DFT results

Within DFT (PBEsol), FeB-type SiZr is found to have a formation energy from the elements of -1.0 eV per atom. In experiments on it, the formation enthalpy is -37 kcal/mol (FeB type, 298 K). Within PET-OMat-S (machine-learned potential), AlZn3 (#221) is found to have a formation energy from the elements of 0.0 eV per atom. Within TM, Ag2Au3Ba (#191) is found to have a formation energy from the elements of -0.3 eV per atom. MoNbRu (#129) was studied in SevenNet-l3i5 (machine-learned potential), where its formation energy from the elements equals -0.1 eV per atom.